Simulation summary

Na3HF2 (Immm)
functional: r2SCAN + spin-orbit coupling
spin splitting ΔE_VB: 0.00 meV
valence-band spin-splitting constant: 0.00 eV Å
SOC-induced conduction-band spin splitting: 0.00 meV
CB spin-splitting coefficient α: 0.00 eV Å

CsTiSnBr6 (C2)
functional: r2SCAN+U+rVV10
closest Ti–Br contact distance: 2.55 angstrom
closest Sn–Br contact distance: 2.82 angstrom
closest Cs–Br contact distance: 3.51 angstrom

Sr(OH)2·H2O (Pmc21)
functional: r2SCAN+rVV10
stiffness matrix element C44: 15.5 GPa
stiffness matrix element C55: 27.0 GPa
stiffness matrix element C66: 29.9 GPa

MnSO3·3H2O (P212121)
functional: r2SCAN+U+rVV10
E_hull: 30 meV/atom
density: 2.47 g cm⁻³
expt.: MnSO3(H2O)3 (gravegliaite, Pnma): density = 2.39 g/cm³ (single crystal, calculated from X-ray cell)

Rb3KAu2As2 (Pm)
functional: r2SCAN+rVV10
stiffness matrix element C44: 14.8 GPa
stiffness matrix element C55: 15.5 GPa
stiffness matrix element C66: 9.7 GPa
stiffness matrix element C15: -4.4 GPa
stiffness matrix element C25: 7.7 GPa
stiffness matrix element C35: 4.1 GPa

BaGeAs (P-6m2)
functional: r2SCAN+rVV10
stiffness matrix element C11: 66.8 GPa
stiffness matrix element C12: 55.4 GPa
stiffness matrix element C13: 25.0 GPa
stiffness matrix element C33: 74.8 GPa
stiffness matrix element C44: 27.9 GPa

Zr3Fe8Co (R3m)
functional: r2SCAN meta-GGA
PDOS(E_F) of zirconium 4d orbitals per eV per atom of Zr: 0.64
PDOS(E_F) of iron 3d orbitals per eV per atom of Fe: 0.58
PDOS(E_F) of cobalt 3d orbitals per eV per atom of Co: 1.40

ZrPd5Ga2 (I4/mmm)
functional: r2SCAN meta-GGA
bare plasma frequency ω_pl: 3.59 eV
RMS Fermi velocity: 4.75 ×10⁵ m/s
product of resistivity and mean free path: 20.7 ×10⁻¹⁶ Ω m²
plasma frequency along the direction where it is lowest: 2.94 eV
largest intraband plasma frequency: 3.87 eV
electrical resistivity times electron mean free path (ρ·λ) for transport along the best axis: 18.0 ×10⁻¹⁶ Ω m²